DFT results

r2SCAN predicts that LaKSiO4 (Pnma, orthorhombic) has a first-neighbor distance r(Si–O) of 1.63 Å, a first-neighbor distance r(La–O) of 2.48 Å and a first-neighbor distance r(K–O) of 2.60 Å.
r2SCAN gives Sr4In2Ga (R-3m) a ΔH_f of -0.40 eV per atom.
r2SCAN gives Na3Ti2O10P2F (Fmm2, orthorhombic) an E above hull of 5 meV/atom, an atomisation energy per atom of 5.52 eV per atom and a theoretical density of 3.09 g/cc.
r2SCAN predicts that In2Zr9Hf (P4/mmm, tetragonal) has a hafnium 5d density of states at the Fermi energy per eV per hafnium atom of 0.66, a zirconium 4d density of states at the Fermi energy per eV per zirconium atom of 0.86, an indium 5s density of states at the Fermi energy per eV per indium atom of 0.030 and an indium 5p density of states at the Fermi energy per eV per indium atom of 0.30.
r2SCAN gives Al5Rh6Si (Immm, orthorhombic) a ħω_p of 4.97 eV, a root mean square (RMS) electron velocity on the Fermi surface of 6.17 ×10⁵ m/s, a product of electrical resistivity ρ and carrier mean free path λ of 13.4 ×10⁻¹⁶ Ω m², a minimum plasma frequency of 4.05 eV, a ħω_p (max) of 6.28 eV and a ρλ product along the best axis of 7.74 ×10⁻¹⁶ Ω m².
r2SCAN gives ZrHfC (C2/m, monoclinic) a reflectance dip wavelength of 440 nm and a R_min at the reflectivity dip of 34 %.
r2SCAN gives InAu2Ca8 (C2/m, monoclinic) (remark: elastically unstable) a theoretical density of 3.87 g/cc.
r2SCAN gives InMgLa2N (P4/mmm, tetragonal) a principal component of the electric field gradient at the lanthanum site of -21.0 ×10²¹ V/m², an EFG asymmetry parameter η at the La site of 0.35, a La NQCC (absolute value) of 104 MHz, a highest ν_NQR(La) of 22.1 MHz, a principal component of the electric field gradient at the magnesium site of -2.49 ×10²¹ V/m² and an EFG asymmetry parameter η at the Mg site of 0.00.